Computed values

We ran scalar-relativistic PBE0 on an isolated system of one neutral sodium atom and one neutral bromine atom (lowest electronic state found, relative to the separate atoms) (remark: not checked against measurements) and found that its interatomic potential at 1.8 Å is 0.158 eV and its interatomic potential at 2 Å is -2.226 eV.